DFT results

[HSE06 ΔSCF on r²SCAN+rVV10 geometries] pristine wurtzite ZnO(101̄0), surface Zn atom (bonded to 3 O, and to Cl of the adsorbate; 0.1 Å above the adsorbate-free surface's top heavy atom; one of 3 alike) beside the adsorbed product of the step TiCl3* → TiCl2* + Cl* (earlier: TiCl4 dissociates at its bond to Cl), surface coverage 0.75 nm⁻² (remark: its lab check passed, but had no case like this; its calibration, in a metal, may not carry over; the product may have lower forms): E_B(Zn 2p3/2) (adsorbate-free surface E_vac = 0, calibrated to one experimental line) = 1026.80 eV